First-principles data

RPBE predicts that a (131) slab of LiHf₂Os₃Si₃ (lithium hafnium osmium silicide) (Amm2, #38) has a RPBE adsorption energy of N of -1.22 eV.
RPBE gives the (201) surface of Th4Rh4PbSn (P4/m) a RPBE adsorption energy of N of -0.91 eV.
RPBE predicts that a (010) slab of Re-Rh-Ir compound ReRh₂Ir (Cmcm, #63) has a RPBE adsorption energy of N of -0.56 eV, a RPBE adsorption energy of O of -0.37 eV and a RPBE adsorption energy difference E_ads(N) − E_ads(O) of -0.19 eV.
RPBE gives a (110) slab of HfReSi₂ (hafnium rhenium silicide) (Pbam, #55) a RPBE adsorption energy of N of -1.71 eV, a RPBE adsorption energy of O of -1.90 eV and a RPBE adsorption energy difference E_ads(N) − E_ads(O) of 0.20 eV.
RPBE gives a (001) slab of ErRuSi (erbium ruthenium silicide) (P4/nmm, #129) a RPBE adsorption energy of N of -1.08 eV.
RPBE predicts that the (112) surface of AcCuSi (I41md) has a RPBE adsorption energy of N of -0.92 eV.
RPBE gives a (101) slab of LiLaGe (lithium lanthanum germanide) (Pnma, #62) a RPBE adsorption energy of N of -1.22 eV.
RPBE gives a (001) slab of EuCo₂GeSi (I4mm, #107) a RPBE adsorption energy of N of -0.98 eV.
RPBE predicts that a (010) slab of Gd-Ru-Al compound Gd₂Ru₂Al (Cmce, #64) has a RPBE adsorption energy of N of -0.61 eV.
RPBE predicts that a (0001) slab of Fe₁₅Ge₁₃ (iron germanide) (R3̄m, #166) has a RPBE adsorption energy of N of 0.25 eV, a RPBE adsorption energy of O of 0.28 eV and a RPBE adsorption energy difference E_ads(N) − E_ads(O) of -0.03 eV.
RPBE predicts that a (001) slab of Co₅Ir₃P₄ (cobalt iridium phosphide) (P4̄2m, #111) has a RPBE adsorption energy of N of -0.23 eV, a RPBE adsorption energy of O of 0.26 eV and a RPBE adsorption energy difference E_ads(N) − E_ads(O) of -0.50 eV.
RPBE gives a (0001) slab of Ru₂Ir₂B (ruthenium iridium boride) (P6₃/mmc, #194) a RPBE adsorption energy of N of 0.22 eV, a RPBE adsorption energy of O of 0.97 eV and a RPBE adsorption energy difference E_ads(N) − E_ads(O) of -0.75 eV.
RPBE gives a (010) slab of Y-Pd-Al compound YPdAl₂ (Cmcm, #63) a RPBE adsorption energy of N of -1.57 eV.
RPBE gives a (001) slab of GdZrSb (gadolinium zirconium antimonide) (I4/mmm, #139) a RPBE adsorption energy of N of 0.51 eV.
RPBE predicts that a (010) slab of Sc-Pd-Al compound ScPdAl₂ (Cmcm, #63) has a RPBE adsorption energy of N of -1.71 eV.
RPBE gives a (111) slab of ThNiBC (P4/nmm, #129) a RPBE adsorption energy of N of -0.58 eV, a RPBE adsorption energy of O of -1.02 eV and a RPBE adsorption energy difference E_ads(N) − E_ads(O) of 0.44 eV.
RPBE predicts that a (001) slab of CoRh₃Ir₂P₃ (cobalt rhodium iridium phosphide) (Imm2, #44) has a RPBE adsorption energy of N of 0.19 eV, a RPBE adsorption energy of O of 0.47 eV and a RPBE adsorption energy difference E_ads(N) − E_ads(O) of -0.28 eV.
RPBE predicts that a (001) slab of LaThGeAs (P4/mmm, #123) has a RPBE adsorption energy of N of -0.59 eV.
RPBE gives the (010) surface of TbPtAl2 (Cmcm) a RPBE adsorption energy of N of -1.50 eV.
RPBE predicts that a (001) slab of LaRu₂P₂ (lanthanum ruthenium phosphide) (I4/mmm, #139) has a RPBE adsorption energy of N of -0.60 eV, a RPBE adsorption energy of O of -1.91 eV and a RPBE adsorption energy difference E_ads(N) − E_ads(O) of 1.31 eV.
RPBE gives a (111) slab of antifluorite Ir₂P a RPBE adsorption energy of N of 1.40 eV, a RPBE adsorption energy of O of 1.42 eV and a RPBE adsorption energy difference E_ads(N) − E_ads(O) of -0.02 eV.
RPBE gives a (112) slab of TmNi₂B₂C (I4/mmm, #139) a RPBE adsorption energy of N of -0.20 eV.
RPBE predicts that a (001) slab of Ru₂Ir₄P₃ (ruthenium iridium phosphide) (I4̄m2, #119) has a RPBE adsorption energy of N of -0.30 eV, a RPBE adsorption energy of O of 0.46 eV and a RPBE adsorption energy difference E_ads(N) − E_ads(O) of -0.76 eV.
RPBE gives the (001) surface of YRu2P2 (I4/mmm) a RPBE adsorption energy of N of -0.85 eV.
RPBE gives a (101) slab of ScFeSi (scandium iron silicide) (Pnma, #62) a RPBE adsorption energy of N of -1.41 eV.
RPBE predicts that a (001) slab of LaZrGe (lanthanum zirconium germanide) (I4/mmm, #139) has a RPBE adsorption energy of N of -0.55 eV.
RPBE predicts that a (100) slab of Rh₃SnB (rhodium tin boride) (Pm3̄m, #221) has a RPBE adsorption energy of N of -0.09 eV, a RPBE adsorption energy of O of -0.52 eV and a RPBE adsorption energy difference E_ads(N) − E_ads(O) of 0.43 eV.
RPBE gives a (001) slab of LaRuSi (lanthanum ruthenium silicide) (P4/nmm, #129) a RPBE adsorption energy of N of -0.96 eV, a RPBE adsorption energy of O of -1.60 eV and a RPBE adsorption energy difference E_ads(N) − E_ads(O) of 0.64 eV.
RPBE gives the (10-12) surface of EuAgBi (P63/mmc) a RPBE adsorption energy of N of 1.04 eV.
RPBE predicts that the (001) surface of TbRuSi (P4/nmm) has a RPBE adsorption energy of N of -0.97 eV.
RPBE gives a (001) slab of Re-Rh-Pt compound ReRh₂Pt (Pmma, #51) a RPBE adsorption energy of N of 0.79 eV, a RPBE adsorption energy of O of 1.42 eV and a RPBE adsorption energy difference E_ads(N) − E_ads(O) of -0.62 eV.
RPBE gives a (111) slab of NiRuP (nickel ruthenium phosphide) (F4̄3m, #216) a RPBE adsorption energy of N of 0.71 eV, a RPBE adsorption energy of O of 0.89 eV and a RPBE adsorption energy difference E_ads(N) − E_ads(O) of -0.18 eV.